Crystal & Symmetry & Functional & Result \\
\hline
La2MnVO6 & P21/c & PBE & density 6.38 g/cm³; energy above competing phases 95 meV/atom; cohesive energy 6.39 eV/atom \\
Na₃Gd₃Mg₂S₈ & C2/m, No. 12 & PBE & largest atomic moment 6.89 μB; magnetisation 0.00 T; lead of parallel spins over the best other order -3 meV per magnetic atom \\